First-principles data

- Cs3PoF (Pm-3m): DFT (r2SCAN) calculated E_g 2.3 eV
- V₃Te₄ (R3̄, #148): DFT (r2SCAN) calculated E_g 0.0 eV
- orthorhombic tin selenide (Pnma, #62), +1.2% [100]/[010] shear strain: hybrid DFT (HSE06) calculated E_g 1.1 eV [observed: unstrained SnSe (orthorhombic, Pnma): band gap 0.9 eV]
- CuSn₃O₄ (P4mm, #99): rev-vdW-DF2 calculated E_g 0.0 eV
- Ti₂MoCo₆Al₃ (P4/mmm, #123): DFT (r2SCAN) calculated E_g 0.0 eV
- Bi₂SbGaSe₆ (R3m, #160): HSE06+D3(BJ) calculated E_g 0.6 eV
- NpIr2Si2 (P4/nmm), +1.5% uniaxial strain along [001]: DFT (r2SCAN) (remark: not the ground state) calculated E_g 0.0 eV
- NpBr₄ (neptunium tetrabromide) (I4₁/amd, #141): DFT-PBEsol (remark: doubtful) calculated E_g 0.0 eV
- Pd₇Ge (Fm3̄m, #225): OFR2 calculated E_g 0.0 eV
- Nb₃SnTe₆ (P6₃22, #182): hybrid DFT (HSE06) calculated E_g 0.0 eV
- Co₂CuIn₂ (I4/mmm, #139), uniaxial [100] strain of +1.2%: DFT-PBEsol calculated E_g 0.0 eV
- NbCo₂Pt (P4/mmm, #123): DFT (r2SCAN) calculated E_g 0.0 eV